DFT results

Task: estimate the DFT-PBEsol result for the La<sub>2</sub>Pd<sub>6</sub>B (0001) surface (R-3m) (15.4 Å film).
Answer: electronic density of states near the Fermi level (within about 0.2 eV) 0.304 states/eV per atom